Simulation summary

With r²SCAN+rVV10, we obtain for the ZrB2(0001)/w-Zn0.67Mg0.33O(0001)/ZrB2(0001) junction in short circuit with B termination of both electrodes (8-cation-plane film, minority cations ordered in zigzag chains, AlB2-prototype ZrB2 strained to the film's in-plane lattice, idealized abrupt single-domain geometry, layer index increasing along P) (remark: not checked against measurements) a layer-projected DOS at the Fermi energy, cation layer 1 of 0.027 per eV per cation, a layer-projected DOS at the Fermi energy, cation layer 2 of 0.028 per eV per cation, a layer-projected DOS at the Fermi energy, cation layer 3 of 0.017 per eV per cation, a layer-projected DOS at the Fermi energy, cation layer 4 of 0.0064 per eV per cation, a layer-projected DOS at the Fermi energy, cation layer 5 of 0.0018 per eV per cation and a layer-projected DOS at the Fermi energy, cation layer 6 of 0.00049 per eV per cation.
Calculations on SiFCH3 adsorbed on the Si-terminated HfSi(210) surface (b < c < a) with rev-vdW-DF2 (remark: this method missed its lab check) yield a formation energy (gas-phase reference states: CH4, SiH4, HF, H2) of -1.64 eV.
With LAK ΔSCF on r²SCAN geometries, we obtain for a Ga atom (neighbours O at 1.83, 1.87, 1.87 and 2.29 Å; H at 1.73 Å; nearest metal Ga at 3.09 Å; 1.73 Å from the defect) at an O vacancy holding two H (charge +2; as one H on metal and a hydroxyl; the missing O was bonded to 3 Ga; nearest metals Ga at 1.9 Å, Ga at 2.0 Å, Ga at 2.4 Å, In at 3.3 Å and Ga at 3.3 Å) in amorphous indium-gallium oxide (1:1 In:Ga) (remark: not checked against measurements; a learned potential made the glass; without the cell's charged background, about 0.2 eV higher per unit of positive charge) a ΔEB(Ga 2p) with respect to the pristine-film Ga average of 0.68 eV.
Calculations on AlH3 adsorbed on the Al-terminated NiAl(100) surface with r²SCAN+rVV10//rev-vdW-DF2 (remark: the same calculation in rev-vdW-DF2 missed its lab check on binding energies) yield a harmonic Gibbs free energy of adsorption at 10 Pa and 200 °C of -1.95 eV, a harmonic Gibbs free energy of adsorption at 10 Pa and 300 °C of -1.69 eV and a harmonic Gibbs free energy of adsorption at 10 Pa and 400 °C of -1.44 eV.
With r2SCAN, we obtain for germanium at the Σ7 (0001) twist grain boundary in hexagonal close-packed ruthenium (areal solute density 1/1.33 nm⁻²) (remark: this method missed its lab check) a solute binding energy at the most stable site relative to a substitutional site in bulk Ru, negative if bound of -0.71 eV.
Calculations on the gas-phase dissociative electron attachment e⁻ + LaH(OiPr)2 → La(OiPr)2 + H⁻ with r²SCAN-D4//ωB97X-D3(BJ) (remark: not checked against measurements) yield a 0 K thermochemical threshold energy of 1.98 eV.
Calculations on the yttrium–tin complex (YHf–SnHf) in m-hafnium oxide (Q = +1, S = 1, ~C1) with PBEsol on HSE06 geometries yield a spin population summed over all Hf atoms of -0.06 electrons, a spin population summed over all O atoms of 2.06 electrons, a spin population summed over all Sn atoms of 0.00 electrons and a spin population summed over all Y atoms of 0.01 electrons.
Calculations on one N2 molecule in LaAlO3 in the amorphous state (saddle point at a single cell's diffusion bottleneck, whose center is 1.47 Å from the closest atom of the guest-free glass, closest contact d(N–O) = 2.46 Å) with r²SCAN+rVV10 (remark: a learned potential made the glass; bonds of the glass change; the gas only turns or shifts at the saddle; one of the path's saddles is unconfirmed, so the barrier may be too low; a lower path may be missing) yield a net AIM charge on the molecule of -0.21 e, an intramolecular bond distance of 1.123 Å, a largest single-atom displacement of the glass network of 1.60 Å, a ΔE_strain of the amorphous host of 2.66 eV and a host distortion energy retained after the gas is removed of 0.21 eV.
Calculations on the hydrogen–sulfur complex (H_{i}–S_{Si}) in silicon (charge 0, spin 1/2, about C3v symmetry, nucleus: Si with 1 S at 2.33 Å and 3 Si at 2.34 to 2.35 Å, with the most spin, mean of 3 alike) with DD-PBE0 on HSE06 geometries (remark: the cell is far too small for this state) yield a ∫(ρ↑ − ρ↓) dV over the atom's Voronoi cell of 0.080 electrons.
With r2SCAN, we obtain for an extra He atom in amorphous Ru50Ta50 (mean over cells, at the highest saddle of the easiest endless path) (remark: a learned potential made the glass) a first-neighbour distance of He of 1.93 Å and a first-shell coordination number of He of 3.7.
Calculations on gaseous CdF2 (name: cadmium difluoride) with binary-encounter-Bethe (BEB) theory on G0W0 levels//ωB97X-D3(BJ) (remark: not checked against measurements) yield a total ionization cross section at an incident electron energy of 200 eV of 6.33 Å², a total ionization cross section at an incident electron energy of 500 eV of 4.23 Å² and a total ionization cross section at an incident electron energy of 1000 eV of 2.71 Å².
With r²SCAN on HSE06 geometries, we obtain for the yttrium–carbon complex (YZr–CO) in monoclinic zirconia in P21/c, #14 (q = 0, S = 1/2, 3-fold coordinated O site with a mean Zr–O distance of 2.09 Å, approximate C1 symmetry) a spin population summed over all C atoms of 0.70 electrons, a spin population summed over all O atoms of 0.22 electrons, a spin population summed over all Y atoms of 0.00 electrons and a spin population summed over all Zr atoms of 0.08 electrons.
With rev-vdW-DF2, we obtain for the band of the antisymmetric deformation of CH3 bonded to three Mo (the higher in wavenumber of 2 such; one mode per cell) at the reacting site after the step GaMe3 → GaMe2* + Me* on uncovered (110) face of molybdenum (1.1 nm² per periodic cell) (remark: such values missed their lab check in r2SCAN+rVV10; the product may have lower forms) a ν̃_harm of 1305 1/cm.
Calculations on Cl-exchanged Ge(100)-(2×1):H (one H per dimer atom) with 6.3 H per nm² converted to Cl (1.28 nm² slab cell) with RPBE//r²SCAN+rVV10 (remark: r2SCAN+rVV10 missed its lab check on level shifts) yield a surface-modification-induced change in vacuum level relative to the electrostatic potential at the slab center of 1.49 eV.
With harmonic transition-state theory on optB88-vdW//rev-vdW-DF2, we obtain for the reaction Ti(N(CH3)2)3(Cp)* → Ti(N(CH3)2)3* + (Cp)* on Si-terminated C54-TiSi2(111) precovered with 7.7 CH3 per nm² (slab cell with a surface area of 1.82 nm²) (remark: the same calculation in rev-vdW-DF2 missed its lab check on clean surfaces' barriers; the surface itself rearranges; an adsorbed state may be short-lived; only an estimate, as no saddle converged; may be too fast, as any rise to the separated fragments isn't counted) a base-10 logarithm of the forward reaction rate constant in s⁻¹ at 200 °C of -8.5, a base-10 logarithm of the forward reaction rate constant in s⁻¹ at 300 °C of -4.6 and a base-10 logarithm of the forward reaction rate constant in s⁻¹ at 400 °C of -1.9.
With DD-PBE0 on HSE06 geometries, we obtain for the silicon–carbon complex (SiGa–CO) in β-gallium oxide (charge 0, spin 1/2, on the Ga site with 4 O at a mean 1.84 Å and the O site with 3 Ga at a mean 1.87 Å, about C1 symmetry, nucleus: Ga with 3 O at 1.86 to 1.91 Å and 1 C at 1.89 Å, 1.89 Å from the atom with the most spin) (remark: the isotropic part lacks core polarization) a ⁶⁹Ga isotropic hyperfine coupling of -179 MHz and a ⁶⁹Ga anisotropic hyperfine parameter b (A∥ = a + 2b) of 5.60 MHz.
With r²SCAN+rVV10, we obtain for hydrogen at the antimony position (HSb) in ordered AlSb0.75As0.25 in P-43m, #215 (alloy with ordered site occupancies) a closest hydrogen–aluminum distance, charge state 0 of 1.84 Å, an off-centre displacement of the H atom at charge 0 of 1.42 Å, a closest hydrogen–aluminum distance, charge state -1 of 1.79 Å, an off-centre displacement of the H atom at charge -1 of 1.29 Å, a closest hydrogen–aluminum distance, charge state -2 of 1.74 Å and an off-centre displacement of the H atom at charge -2 of 1.67 Å.
Calculations on an ordered monolayer of the thiol C4H10S (R-SH → RS* + H*, R = butyl, H* on a surface anion) on bare tetragonal SrTiO3(001), TiO2-ended with rev-vdW-DF2 (remark: not checked against measurements; a small difference, which magnifies errors; at one density or more, protons moved, so the layer isn't quite the equation's product) yield a ΔE per added molecule (3.30 → 4.95 molecules/nm², ΔE < 0 favorable) of -1.4 eV.
Calculations on an In atom (neighbours O at 2.13, 2.18, 2.20, 2.25 and 2.29 Å; H at 1.89 Å; nearest metal In at 3.21 Å; 1.89 Å from the defect) at an O vacancy holding one H (charge +1; as H on metal; the missing O was bonded to 4 In; nearest metals In at 2.3 Å, In at 2.4 Å, In at 2.5 Å, In at 2.6 Å and In at 3.5 Å) in In2O3 in the amorphous state with r²SCAN ΔSCF (remark: not checked against measurements; a learned potential made the glass; without the cell's charged background, about 0.2 eV higher per unit of positive charge) yield a ΔEB(In 3d) with respect to the pristine-film In average of -0.01 eV.
With ωB97M-V/SMD//B3LYP-D4, we obtain for the first transition state in the aqueous cleavage of the B-O bond of B(OH)2-OSi(OH)3 (a cluster model of borosilicate glass) by OH⁻ (6 further explicit waters, etchant at 1 mol/L, associative path; at this point: B-O forms) a WBI of the B–O bond to the leaving group of 0.87, a partial charge on the central B from IAO population analysis of 0.90 e, an IAO atomic charge on the departing O atom of -0.88 e and a B-O Wiberg bond order (forming bond) of 0.31.
Calculations on an extra Ir atom in amorphous SiO2 with one OH group to six Si (Fermi level at mid-gap) with DD-PBE0 on r²SCAN geometries (remark: not checked against measurements; the glass is a bond-switching model) yield a thermodynamically stable charge state of 0.00 e.
With r2SCAN, we obtain for rhenium at the silicon position (ReSi) in 4H-silicon carbide (ground-state configuration in each charge state) (remark: not checked against measurements) a lowest diagonal component of the elastic dipole tensor in its principal axes, for charge state +1 and a Fermi level at the valence band edge (positive if it swells the crystal) of 4.1 eV, a middle eigenvalue of the elastic dipole tensor, charge state +1, EF at the valence band maximum (positive for lattice expansion) of 11.2 eV and a largest elastic dipole eigenvalue at charge +1, Fermi energy at the valence-band maximum (positive if the lattice expands) of 11.2 eV.
Calculations on (La, P) co-doped monoclinic HfO2 (P21/c) with 3.12% La and 3.12% P on the cation sites (no applied stress, one SQS realization with cell contents Hf30LaPO64) with r2SCAN (remark: not checked against measurements) yield an energy difference from the polar Pca2_1 phase, E − E(Pca2_1) of -47.6 meV per formula unit.
Calculations on the isolated Mo adatom on Au(111) at an A step (square microfacet) with RPBE (remark: the adatom is metastable, as it's lower once it enters or rearranges the surface) yield an adatom energy at the step bottom relative to the terrace of -0.839 eV.
With ωB97M-V/C-PCM//B3LYP-D4, we obtain for the attack of aqueous F⁻, accompanied by NH4⁺, on SiGe (modeled by the GeH(SiH3)(OH)-SiH3 cluster) with rupture of the Ge–Si bond (microsolvated by 3 additional H2O, c(preassociated etchant) = 1 mol/L, direct path without an adduct) (remark: this method missed its lab check; rough, as its top isn't a saddle; ωB97M-V's barriers for Ge and SiGe are far above those from measured etch rates) a ΔG‡(25 °C, largest rise from reactants or any earlier minimum) of 131.6 kJ mol⁻¹ and a log10 of the Eyring rate constant per bond (s⁻¹) at 25 °C and 1 M preassociated etchant of -10.3.
With harmonic transition-state theory on optB88-vdW//rev-vdW-DF2, we obtain for the dissociation of adsorbed Si2H6 into adsorbed SiH3SiH2 and adsorbed H on the Si-terminated (011) surface of PtSi (b < a < c setting) precovered with 15.8 Si per nm² (slab cell with a surface area of 1.58 nm²) (remark: the same calculation in rev-vdW-DF2 missed its lab check on clean surfaces' barriers; the surface itself rearranges; the layer rearranges into a lower form than its reference; an adsorbed state may be short-lived; the search may have missed a lower arrangement of the layer) a log₁₀(k_−1/s⁻¹), reverse step, per site with θ = 1 for each reacting adsorbate, T = 300 °C of -7.2.
With PW6B95-D3(BJ)//ωB97X-D3(BJ), we obtain for the reactant complex of the gas-phase ligand exchange TiCpCl3 + AlCl3 → TiCl4 + AlCpCl2 (spin-zero state) (remark: not checked against measurements) a relative enthalpy ΔH at 298 K (isolated reactants taken as zero) of -78.0 kJ mol⁻¹.
With PBEsol on r²SCAN+rVV10 geometries, we obtain for a shorted metal-ferroelectric-metal structure of Pca2_1 HfO2(001) with Mo(110) as top and bottom electrodes (body-centred cubic Mo strained onto a film of 10 cation planes, atomically abrupt contacts, single-domain state, zero of polarisation at cubic fluorite) (remark: not checked against measurements) an out-of-plane electric field Ez inside the film (negative if antiparallel to P) of 1.9 MV/cm.
With rev-vdW-DF2 with HSE06 band edges, we obtain for Ag on Al's site in Al2SbAs in P-4m2 (an ordered alloy, with the pure elements as reservoirs) (remark: not checked against measurements) a defect formation energy at mid-gap of 2.05 eV and a most stable charge state with the Fermi level at midgap of -1 e.
With TASK, we obtain for interstitial O near the a-Al2O3/a-SiO2 interface (5.5 Å from interface 1 in a-SiO2, bonded to 2 Si for q = +1 and to 2 Si for q = -2) (remark: one site in one model; a metastable level in HSE06; includes a wider rearrangement of the stack; the defect moves or rebonds away from this site; not converged with the cell's size; its depth differs with its charge; the same calculation in HSE06 missed its lab check) a Fermi level above the amorphous Al2O3 VBM at which charge states 0 and -1 have equal formation energy of 1.07 eV.
With ωB97M-V/SMD//B3LYP-D4 with 12 explicit outer waters, we obtain for the aqueous equilibrium [Mn(H2O)6]³⁺ + C3H2O4²⁻ ⇌ [Mn(C3H2O4)(H2O)4]⁺ + 2 H2O (ligand, in any protonation state: malonate) (remark: this method missed its lab check; the method's mean absolute error on like measurements is 2.5 log units; a structure keeps a stray imaginary mode) a decadic logarithm of the complexation constant at 25 °C of 13.8 and a ΔrG⦵(25 °C) of -79.0 kJ mol⁻¹.
Calculations on a Zn atom (bonded to 4 O at 1.93 to 2.00 Å) in amorphous indium-zinc oxide (1:1 In:Zn) (defect-free quenched configuration #6) with r²SCAN with semicore states (remark: such values missed their lab check; a learned potential made the glass) yield a QCC C_Q for Zn-67 of 20.9 MHz.